Ca3CuAl3Sn2 (space group #189)
functional: DFT (r2SCAN)
interband ε2 at 0.5 eV: 9.5
interband ε2 at 0.75 eV: 22
interband ε2 at 1 eV: 60
interband ε2 at 1.25 eV: 39
interband ε2 at 1.5 eV: 25
interband ε2 at 2 eV: 24

Sc3AgN (space group #74)
functional: DFT (r2SCAN)
interband ε2 at 0.5 eV: 19
interband ε2 at 0.75 eV: 16
interband ε2 at 1 eV: 18
interband ε2 at 1.25 eV: 17
interband ε2 at 1.5 eV: 15
interband ε2 at 2 eV: 13

YHfAg6 (space group #25)
functional: DFT (r2SCAN)
interband ε2 at 3 eV: 8.8
interband ε2 at 5 eV: 7.9

Sn5TeSe4 (space group #12)
functional: r2SCAN+rVV10
interband ε2 at 0.5 eV: 16
interband ε2 at 0.75 eV: 18
interband ε2 at 1 eV: 24
interband ε2 at 1.25 eV: 30
interband ε2 at 1.5 eV: 38
interband ε2 at 2 eV: 46

NbMnAl2 (space group P4/mmm)
functional: DFT (r2SCAN)
interband ε2 at 0.5 eV: 52
interband ε2 at 0.75 eV: 43
interband ε2 at 1 eV: 39
interband ε2 at 1.25 eV: 30
interband ε2 at 1.5 eV: 24
interband ε2 at 2 eV: 20

Ba2AgZn3In4 (space group #115)
functional: DFT (r2SCAN)
interband ε2 at 0.5 eV: 51
interband ε2 at 0.75 eV: 31
interband ε2 at 1 eV: 25
interband ε2 at 1.25 eV: 22
interband ε2 at 1.5 eV: 23
interband ε2 at 2 eV: 16

Ba2GaBi5 (space group #107)
functional: r2SCAN+rVV10
interband ε2 at 0.5 eV: 53
interband ε2 at 0.75 eV: 39
interband ε2 at 1 eV: 27
interband ε2 at 1.25 eV: 20
interband ε2 at 1.5 eV: 23
interband ε2 at 2 eV: 20

Ba2Pt2Ag (space group Immm)
functional: DFT (r2SCAN)
interband ε2 at 0.5 eV: 18
interband ε2 at 0.75 eV: 24
interband ε2 at 1 eV: 20
interband ε2 at 1.25 eV: 12
interband ε2 at 1.5 eV: 9.9
interband ε2 at 2 eV: 14

Sr3Pd2Sb4 (space group #12)
functional: r2SCAN+rVV10
interband ε2 at 0.5 eV: 22
interband ε2 at 0.75 eV: 18
interband ε2 at 1 eV: 20
interband ε2 at 1.25 eV: 19
interband ε2 at 1.5 eV: 17
interband ε2 at 2 eV: 11

ScMgAu4Al2 (space group #166)
functional: DFT (r2SCAN)
interband ε2 at 0.5 eV: 93
interband ε2 at 0.75 eV: 50
interband ε2 at 1 eV: 34
interband ε2 at 1.25 eV: 34
interband ε2 at 1.5 eV: 26
interband ε2 at 2 eV: 15

Sc3Ge5 (space group #43)
functional: DFT (r2SCAN)
interband ε2 at 0.5 eV: 55
interband ε2 at 0.75 eV: 52
interband ε2 at 1 eV: 39
interband ε2 at 1.25 eV: 36
interband ε2 at 1.5 eV: 30
interband ε2 at 2 eV: 24

SrNiPtGa2 (space group #129)
functional: DFT (r2SCAN)
interband ε2 at 0.5 eV: 63
interband ε2 at 0.75 eV: 48
interband ε2 at 1 eV: 35
interband ε2 at 1.25 eV: 27
interband ε2 at 1.5 eV: 25
interband ε2 at 2 eV: 14

ScTaRh6 (space group #225)
functional: DFT (r2SCAN)
interband ε2 at 0.5 eV: 42
interband ε2 at 0.75 eV: 32
interband ε2 at 1 eV: 49
interband ε2 at 1.25 eV: 42
interband ε2 at 1.5 eV: 51
interband ε2 at 2 eV: 22

Sc6IrSb2 (space group #189)
functional: DFT (r2SCAN)
interband ε2 at 0.5 eV: 45
interband ε2 at 0.75 eV: 32
interband ε2 at 1 eV: 26
interband ε2 at 1.25 eV: 27
interband ε2 at 1.5 eV: 22
interband ε2 at 2 eV: 11

Ni2SnTe3 (space group #164)
functional: r2SCAN+rVV10
interband ε2 at 0.5 eV: 87
interband ε2 at 0.75 eV: 50
interband ε2 at 1 eV: 41
interband ε2 at 1.25 eV: 32
interband ε2 at 1.5 eV: 28
interband ε2 at 2 eV: 19

Ca2Au9Zn3 (space group #21)
functional: DFT (r2SCAN)
interband ε2 at 0.5 eV: 53
interband ε2 at 0.75 eV: 41
interband ε2 at 1 eV: 40
interband ε2 at 1.25 eV: 31
interband ε2 at 1.5 eV: 27
interband ε2 at 2 eV: 17

La3SnN (space group #194)
functional: r2SCAN+rVV10
interband ε2 at 0.5 eV: 39
interband ε2 at 0.75 eV: 29
interband ε2 at 1 eV: 19
interband ε2 at 1.25 eV: 17
interband ε2 at 1.5 eV: 16
interband ε2 at 2 eV: 11

TiTaCAs (space group P63mc)
functional: DFT (r2SCAN)
interband ε2 at 0.5 eV: 62
interband ε2 at 0.75 eV: 48
interband ε2 at 1 eV: 39
interband ε2 at 1.25 eV: 31
interband ε2 at 1.5 eV: 27
interband ε2 at 2 eV: 18

ScHfAg (space group #12)
functional: DFT (r2SCAN)
interband ε2 at 0.5 eV: 54
interband ε2 at 0.75 eV: 43
interband ε2 at 1 eV: 39
interband ε2 at 1.25 eV: 30
interband ε2 at 1.5 eV: 33
interband ε2 at 2 eV: 21

La2PtAl (space group Amm2)
functional: DFT (r2SCAN)
interband ε2 at 0.5 eV: 71
interband ε2 at 0.75 eV: 49
interband ε2 at 1 eV: 36
interband ε2 at 1.25 eV: 29
interband ε2 at 1.5 eV: 25
interband ε2 at 2 eV: 18

Ta14WIr (space group Cmmm)
functional: DFT (r2SCAN)
interband ε2 at 3 eV: 16
interband ε2 at 5 eV: 13

Pd5Pt4Al4 (space group I4/m)
functional: DFT (r2SCAN)
interband ε2 at 3 eV: 10
interband ε2 at 5 eV: 5.4

Fe3B4 (space group #71)
functional: DFT (r2SCAN)
interband ε2 at 3 eV: 13
interband ε2 at 5 eV: 10

YMgPt2Zn2 (space group #164)
functional: DFT (r2SCAN)
interband ε2 at 3 eV: 11
interband ε2 at 5 eV: 6.4